When intermetallic UAl$_{4}$ (Imma, orthorhombic) is calculated with r²SCAN, the largest site-resolved magnetic moment is 2.38 μB, the μ$_{0M}$ is 0.00 T, the absolute value of the spin polarization at E$_{F}$ is 0.0 % and the energy of the lowest non-ferromagnetic order relative to the ferromagnetic state is -89 meV per magnetic atom.
When the potassium rhenium iodide K$_{2}$ReI$_{6}$ (P2$_{1}$/c, monoclinic) is calculated with PBE, the largest site-resolved magnetic moment is 2.02 μB, the μ$_{0M}$ is 0.00 T and the energy of the lowest non-ferromagnetic order relative to the ferromagnetic state is -14 meV per magnetic atom.
When the tungsten iron phosphide W$_{6}$FeP$_{2}$ (P$\bar{4}$m2, tetragonal) is calculated with r²SCAN, the largest site-resolved magnetic moment is 1.39 μB, the μ$_{0M}$ is 0.00 T, the absolute value of the spin polarization at E$_{F}$ is 0.0 % and the energy of the lowest non-ferromagnetic order relative to the ferromagnetic state is -3 meV per magnetic atom.
When Co2As2O7 (Cm) is calculated with r2SCAN+U, the largest site-resolved magnetic moment is 2.61 μB, the μ$_{0M}$ is 0.00 T and the energy of the lowest non-ferromagnetic order relative to the ferromagnetic state is -9 meV per magnetic atom.
We ran r²SCAN on ScTiGa2 (Fm-3m) and found that its largest site-resolved magnetic moment is 1.09 μB, its μ$_{0M}$ is 0.00 T, its absolute value of the spin polarization at E$_{F}$ is 0.0 % and its energy of the lowest non-ferromagnetic order relative to the ferromagnetic state is -29 meV per magnetic atom.
We ran r2SCAN+rVV10 on MoBr$_{2}$F (Immm, orthorhombic) and found that its largest site-resolved magnetic moment is 1.66 μB and its μ$_{0M}$ is 0.36 T.
When the yttrium chromium nitride YCrN$_{2}$ (R$\bar{3}$m, rhombohedral) is calculated with r2SCAN+rVV10, the largest site-resolved magnetic moment is 2.40 μB, the μ$_{0M}$ is 0.00 T and the energy of the lowest non-ferromagnetic order relative to the ferromagnetic state is -88 meV per magnetic atom.
We ran r²SCAN on intermetallic TaVNi (Cmcm, orthorhombic) (remark: the magnetic order is undecided) and found that its largest site-resolved magnetic moment is 0.78 μB, its μ$_{0M}$ is 0.32 T, its absolute value of the spin polarization at E$_{F}$ is 7 % and its energy of the lowest non-ferromagnetic order relative to the ferromagnetic state is 2 meV per magnetic atom.
When the silver tantalum chloride AgTaCl$_{7}$ (P$\bar{1}$, triclinic) is calculated with r2SCAN+rVV10 (remark: the magnetic order is undecided), the largest site-resolved magnetic moment is 0.38 μB, the μ$_{0M}$ is 0.00 T and the energy of the lowest non-ferromagnetic order relative to the ferromagnetic state is 0.0 meV per magnetic atom.
We ran r2SCAN+U on the potassium cobalt chloride KCoCl$_{3}$ (Pnma, orthorhombic) and found that its largest site-resolved magnetic moment is 2.66 μB, its μ$_{0M}$ is 0.00 T and its energy of the lowest non-ferromagnetic order relative to the ferromagnetic state is -60 meV per magnetic atom.
We ran r2SCAN+U on BaSr3Co4O12 (Pmm2) and found that its largest site-resolved magnetic moment is 0.96 μB, its μ$_{0M}$ is 0.00 T and its energy of the lowest non-ferromagnetic order relative to the ferromagnetic state is -1 meV per magnetic atom.
When CuBF$_{5}$ (P2$_{1}$, monoclinic) is calculated with r²SCAN, the largest site-resolved magnetic moment is 0.73 μB, the μ$_{0M}$ is 0.00 T and the energy of the lowest non-ferromagnetic order relative to the ferromagnetic state is -33.5 meV per magnetic atom.
When β-B4CuO7 is calculated with r²SCAN, the largest site-resolved magnetic moment is 0.73 μB, the μ$_{0M}$ is 0.00 T and the energy of the lowest non-ferromagnetic order relative to the ferromagnetic state is -2 meV per magnetic atom.
We ran PBEsol on the cesium vanadium fluoride Cs$_{2}$VF$_{4}$ (I4/mmm, tetragonal) and found that its largest site-resolved magnetic moment is 2.15 μB, its μ$_{0M}$ is 0.00 T and its energy of the lowest non-ferromagnetic order relative to the ferromagnetic state is -43 meV per magnetic atom.
When Cr$_{2}$C$_{3}$N$_{6}$ (C2/m, monoclinic) is calculated with r²SCAN, the largest site-resolved magnetic moment is 2.47 μB, the μ$_{0M}$ is 0.00 T and the energy of the lowest non-ferromagnetic order relative to the ferromagnetic state is -11 meV per magnetic atom.
We ran r²SCAN on Fe4NiAl8 (R-3m) and found that its largest site-resolved magnetic moment is 2.45 μB, its μ$_{0M}$ is 0.00 T, its absolute value of the spin polarization at E$_{F}$ is 0.0 % and its energy of the lowest non-ferromagnetic order relative to the ferromagnetic state is -8 meV per magnetic atom.
We ran r2SCAN+rVV10 on NaAcTc2O6 (Pmn21) and found that its largest site-resolved magnetic moment is 1.46 μB, its μ$_{0M}$ is 0.00 T and its energy of the lowest non-ferromagnetic order relative to the ferromagnetic state is -361 meV per magnetic atom.
When the cesium cobalt iron oxide Cs$_{4}$Co$_{2}$Fe$_{2}$O$_{9}$ (C2, monoclinic) is calculated with r2SCAN+rVV10, the largest site-resolved magnetic moment is 3.32 μB, the μ$_{0M}$ is 0.00 T and the energy of the lowest non-ferromagnetic order relative to the ferromagnetic state is -566 meV per magnetic atom.
When CuCa$_{2}$O$_{2}$Br$_{2}$ (I4/mmm, tetragonal) is calculated with r2SCAN+rVV10, the largest site-resolved magnetic moment is 0.50 μB, the μ$_{0M}$ is 0.00 T and the energy of the lowest non-ferromagnetic order relative to the ferromagnetic state is -88 meV per magnetic atom.
We ran r2SCAN+U on the mercury beryllium chromium fluoride HgBe$_{2}$CrF$_{6}$ (C2/m, monoclinic) and found that its largest site-resolved magnetic moment is 2.92 μB, its μ$_{0M}$ is 0.00 T and its energy of the lowest non-ferromagnetic order relative to the ferromagnetic state is -123.6 meV per magnetic atom.
We ran PBE on the calcium europium oxide CaEuO$_{2}$ (R$\bar{3}$m, rhombohedral) and found that its largest site-resolved magnetic moment is 6.56 μB, its μ$_{0M}$ is 0.00 T, its absolute value of the spin polarization at E$_{F}$ is 0.0 % and its energy of the lowest non-ferromagnetic order relative to the ferromagnetic state is -1 meV per magnetic atom.
When D019 Al$_{3}$Ce is calculated with PBE, the largest site-resolved magnetic moment is 0.45 μB, the μ$_{0M}$ is 0.07 T, the absolute value of the spin polarization at E$_{F}$ is 56 % and the energy of the lowest non-ferromagnetic order relative to the ferromagnetic state is 6 meV per magnetic atom. When Al3Ce (P63/mmc) is measured, the ordered moment is 0.3 μB (for Ce).
When AgSb2F12 (P-1) is calculated with r2SCAN+rVV10 (remark: the magnetic order is undecided), the largest site-resolved magnetic moment is 0.62 μB, the μ$_{0M}$ is 0.00 T and the energy of the lowest non-ferromagnetic order relative to the ferromagnetic state is 0.0 meV per magnetic atom.
We ran r2SCAN+U on the cesium sodium chromium chloride Cs$_{2}$NaCrCl$_{6}$ (Fm$\bar{3}$m, cubic) and found that its largest site-resolved magnetic moment is 2.75 μB, its μ$_{0M}$ is 0.00 T and its energy of the lowest non-ferromagnetic order relative to the ferromagnetic state is -1 meV per magnetic atom.